With r2SCAN+rVV10, we obtain for K2SnSb2Se6 in P-3 a splitting of the top two valence bands of 0.21 eV.
With r2SCAN+rVV10, we obtain for Ca4AsTe2Cl in P2/m a splitting of the top two valence bands of 0.00 eV.
Calculations on IrTe6I3 in R-3c with r2SCAN+rVV10 yield a splitting of the top two valence bands of 0.00 eV.
Calculations on Ga4Al2O9 in P-3c1 with r2SCAN yield a splitting of the top two valence bands of 0.00 eV.
With r2SCAN+rVV10, we obtain for ordered SrTe0.5Se0.25S0.25 in P2/m a splitting of the top two valence bands of 0.00 eV.
Calculations on C2H3N in P21/c with r2SCAN+rVV10 yield a splitting of the top two valence bands of 0.00 eV.
With r2SCAN+rVV10, we obtain for La3PSe6 in Cmc21 a splitting of the top two valence bands of 0.22 eV.
With r2SCAN, we obtain for SrWN3 in C2/m a splitting of the top two valence bands of 0.48 eV.
Calculations on C14H10O2 in P-1 with r2SCAN+rVV10 yield a splitting of the top two valence bands of 0.00 eV.
Calculations on C14H13ClN2PdS in P-1 with r2SCAN+rVV10 yield a splitting of the top two valence bands of 0.03 eV.
With r2SCAN+rVV10, we obtain for Rb2AuH in Cmcm a splitting of the top two valence bands of 1.56 eV.
Calculations on Tb(CH3ON)2(HCO2)3 in C2 with r2SCAN yield a splitting of the top two valence bands of 0.03 eV.
With r2SCAN+rVV10, we obtain for C4H8N10O2 in P-1 a splitting of the top two valence bands of 0.11 eV.
Calculations on YAgHfS4 in Imma with r2SCAN yield a splitting of the top two valence bands of 0.09 eV.
Calculations on SiP2O7 (silicon diphosphate) in P21/c with r2SCAN yield a splitting of the top two valence bands of 0.30 eV.
Calculations on (N2H6)Br2·2H2O in P21/c with r2SCAN+rVV10 yield a splitting of the top two valence bands of 0.00 eV.